Randomly placed Zr atoms on Al sites in NiAl (space group Pm-3m) (6.1 per 100 lattice sites, or 12% of the Al sites) was studied in PBEsol, where its shortest Zr–Zr distance equals 2.92 Å, its smallest separation between any zirconium atom and its nearest aluminum neighbour equals 2.85 Å, its smallest separation between any zirconium atom and its nearest nickel neighbour equals 2.52 Å, its shortest Al–Al distance equals 2.75 Å, its smallest separation between any aluminum atom and its nearest nickel neighbour equals 2.32 Å and its shortest Ni–Ni distance equals 2.67 Å.